Calculated properties

Q: What does SCAN give for HfO₈V₃ [C2/m, no. 12]?
A: The density of states within about 0.4 eV of the Fermi energy is 0.345 states/eV per atom, the degree of spin polarisation around EF is 99.68 % and the largest local spin magnetic moment μ_spin is 1.120 μB.

Q: What does SevenNet-l3i5 (machine-learned potential) give for GeO₈Si₂Sn [Imm2, no. 44]?
A: The cell volume per atom is 10 Å^3/atom.